Computed values

According to r2SCAN+rVV10, Ga2Sn2O5 [P2/c] has a density of 5.95 g/cm3, an energy above the lowest-energy combination of other phases of 47 meV atom⁻¹ and a cohesive energy of 4.82 eV atom⁻¹.
According to r²SCAN, yttrium cobalt hafnium nitride (YCoHfN$_{3}$) [No. 8] has a density of 8.93 g/cm3, a cohesive energy of 6.25 eV atom⁻¹ and a density of states at the Fermi energy of 0.18 per eV per atom.
According to r²SCAN, Mg2ZrCr [C2/m] has a density of 3.90 g/cm3, an energy above the lowest-energy combination of other phases of 203 meV atom⁻¹, a cohesive energy of 2.96 eV atom⁻¹ and a density of states at the Fermi energy of 0.38 per eV per atom.
According to r²SCAN, zinc indium hafnium nitride (ZnInHfN$_{3}$) [No. 36] has a density of 8.42 g/cm3, an energy above the lowest-energy combination of other phases of 90 meV atom⁻¹ and a cohesive energy of 4.83 eV atom⁻¹.